Simulation summary

LiCaRuGa3 (space group R3m) / r²SCAN / atomic volume: 18 A^3/atom
Hf2Br5Cl (space group Amm2, no. 38) / rVV10 / incompressibility: 19 GPa
MnGaGe (space group P4/nmm, no. 129) / optB88-vdW / density of states N(E) averaged over approximately E_F ± 0.2 eV: 0.699 states/eV per atom / near-E_F spin polarization: -37.88 % / largest local magnetic moment (spin contribution): 1.868 Bohr magnetons; vs lab value: ordered moment 1.66 μB (Cu2Sb type, for Mn, M(I) site)
FePd2Cu (space group P4/mmm, no. 123), +1.5% [001] uniaxial strain, lateral dimensions fixed / HISS (remark: doubtful: it relaxed to a cell whose proportions differ from the given one's by over 8%) / density of states N(E) averaged over approximately E_F ± 0.2 eV: 0.201 states/eV per atom / near-E_F spin polarization: -9.46 % / largest local magnetic moment (spin contribution): 3.642 Bohr magnetons / stress along the uniaxial loading direction (positive for tension): 4.260 GPa
CsCl-type ScZn / HSE06 / density of states N(E) averaged over approximately E_F ± 0.4 eV: 0.586 states/eV per atom / highest phonon frequency at q = 0 for the cell used in the calculation: 219.5 cm-1
MgZrZnSn (space group Pmmm, no. 47) / SOGGA / density of states N(E) averaged over approximately E_F ± 0.2 eV: 0.351 states/eV per atom / average v_F: 6.423 10⁵ m/s
Al5Sb3As2 (space group Cm) / MS2 / theoretical band-gap energy: 1.4 eV
In2Ga5Sb7 (space group I-4m2, no. 119) / PET-OMAD-S (machine-learned potential) / Hill-averaged shear modulus G_H: 23.58 GPa / Hill-averaged Young's modulus: 60.34 GPa / elastic constant C11: 83.11 GPa / elastic constant C12: 18.45 GPa / elastic constant C13: 35.20 GPa / elastic constant C33: 66.26 GPa
SrRh2Sn2 (space group I4/mmm, no. 139) / PBEsol / formation energy from the elements: -0.6 eV atom⁻¹
Sr4TiSnO8 (space group C2/m, no. 12) / LDA (remark: doubtful: it includes the strain energy of another functional's geometry) / formation energy from the elements: -3.1 eV atom⁻¹
LaCN2I (space group P21/m, no. 11) / r²SCAN / highest phonon frequency at q = 0 for the cell used in the calculation: 2017 cm-1
TiMoNbIr (space group F-43m) / SevenNet-0 (machine-learned potential) / incompressibility: 236 GPa
aluminum vanadate (AlVO4) (space group F-43m, no. 216) / TASK (remark: doubtful) / harmonic average of the effective mass of holes over crystal directions: 1.880 m0
Cu2GaScS4 (space group I-42m) / N12-SX / theoretical band-gap energy: 2.2 eV
MgPbZnSnTe4 (space group P2/m, no. 10), keeping the MgPbCdSnTe4 lattice / r²SCAN / mean distance to the closest neighbouring atom: 3.053 Å / average distance from the Zn site to its 6 nearest neighbors: 2.976 Å
RhSb (space group P63/mmc, no. 194) / PBEsol / density of states N(E) averaged over approximately E_F ± 0.2 eV: 0.481 states/eV per atom / average v_F: 7.233 10⁵ m/s